Calculated properties

At the HSE06 level, the (112̄0) face of La₂Ni₃Ge (space group P6̄m2, #187) (6.1 Å thick layer) shows a WF of 3.38 eV.

According to HISS, the (010) surface of Ba2Mg2Ga (space group C2/c) (11.1 Å film) has a WF of 2.97 eV.

At the r2SCAN level, the (110) face of Ti₃FeRh₂ (space group P4/mmm, #123) (8.2 Å thick layer) shows a WF of 4.35 eV.

According to optPBE-vdW, the (100) face of ScRhCoSi₂ (space group I4̄m2, #119) (5.8 Å thick layer) has a WF of 4.61 eV.

At the PBEsol level, the (101̄0) face of SrPd₂In (space group P6₃/mmc, #194) (7.9 Å thick layer) shows a WF of 3.37 eV.

At the PBEsol level, the (11-20) surface of Mg4Pd3Au (space group R-3m) (9.0 Å film) shows a WF of 4.14 eV.

At the r²SCAN+SOC level, the (110) face of TaRh₂Al (space group P4/mmm, #123) (10.2 Å thick layer) shows a WF of 4.68 eV.

According to HISS+SOC, the (110) surface of IrPtSi (space group F-43m) (11.9 Å film) has a WF of 5.17 eV.

According to HSE06, Mo_Se× in a sheet of ordered MoSe₀.₅Te₁.₅ (supercell of 36 atoms) (remark: doubtful) has a WF of 4.44 eV.

At the PBEsol level, the (101̄0) face of RuCo₃ (space group P3̄m1, #164) (8.9 Å thick layer) shows a WF of 4.87 eV.

According to PBEsol, the (100) face of orthorhombic CrB (7.2 Å thick layer) (remark: doubtful: the cells may be in different spin or electronic states, so their differences needn't come from the stated change) has a WF of 4.60 eV. Experiment gives CrB (Cmcm) a work function of 3.03 eV (298 K).

According to r²SCAN+SOC, the (101) face of Zr₄PtSi (space group P4/mcc, #124) (8.3 Å thick layer) has a WF of 3.57 eV.